Computed values

Q: What does HSE give for a neutral tantalum vacancy defect (site 4 of 4) in intermetallic Ta₁₅Ru in Pm3̄m (32-atom cell, Ru-rich) (remark: doubtful: it includes the strain energy of another functional's geometry)?
A: The formation enthalpy is 3.27 eV.

Task: estimate the SevenNet-l3i5 (machine-learned potential) result for a neutral H interstitial in RuO2 in P42/mnm (24-atom cell, O-rich).
Answer: formation enthalpy -0.27 eV

Task: estimate the MS-PBEl result for a neutral silver vacancy defect (site 3 of 3) in intermetallic Ca₄MgAg₃ in P4/mmm (32-atom cell, from the pure elements) (remark: doubtful: it includes the strain energy of another functional's geometry).
Answer: formation enthalpy 0.65 eV

Q: What does MACE-MPA-0 (machine-learned potential) give for a neutral Ta vacancy (site 2 of 3) in Ta3Cr5N4 in P4mm (48-atom cell, from the pure elements)?
A: The formation enthalpy is 2.75 eV.

Task: estimate the SevenNet-l3i5 (machine-learned potential) result for the neutral krypton interstitial in rubidium lithium lead chloride RbLiPbCl₆ in P312 (27-atom cell, from the pure elements).
Answer: formation enthalpy 1.45 eV

Task: estimate the r²SCAN+D3(BJ) result for a neutral hydrogen vacancy defect (site 1 of 2) in H₂HfSe in R3m (32-atom cell, from the pure elements) (remark: doubtful: it includes the strain energy of another functional's geometry).
Answer: formation enthalpy 0.82 eV

Q: What does GGA-PBEsol give for a neutral magnesium vacancy defect in europium magnesium antimonide EuMg₂Sb₂ in P3̄m1 (30-atom cell, from the pure elements)?
A: The formation enthalpy is 1.43 eV.

Task: estimate the DFT-LDA result for a neutral barium vacancy defect (next to 7 Ag) in intermetallic Ba₄Ag₃Cu in Pmm2 (32-atom cell, from the pure elements) (remark: doubtful: it includes the strain energy of another functional's geometry).
Answer: formation enthalpy 2.62 eV

Q: What does GGA-PBEsol give for a neutral nitrogen vacancy defect (next to 3 In, 2 Sc and 1 Y) in yttrium scandium indium nitride YScIn₂N₄ in P2/m (32-atom cell, from the pure elements)?
A: The formation enthalpy is 2.52 eV.

Task: estimate the MACE-MPA-0 (machine-learned potential) result for a neutral Sc vacancy in Y5ScAl4 in P4/mmm (40-atom cell, from the pure elements).
Answer: formation enthalpy 1.50 eV

Task: estimate the r²SCAN result for a neutral iron vacancy defect (next to 8 Co) in intermetallic Fe₅Co₄Ni in P4/m (30-atom cell, from the pure elements) (remark: doubtful: it includes the strain energy of another functional's geometry).
Answer: formation enthalpy 1.91 eV

Task: estimate the r²SCAN+SOC result for a neutral gallium-on-yttrium antisite (next to 4 Cu, 1 Ga and 3 Zn) in intermetallic Y₄Cu₂ZnGa in R3̄m (32-atom cell, from the pure elements) (remark: doubtful: it includes the strain energy of another functional's geometry).
Answer: formation enthalpy 0.77 eV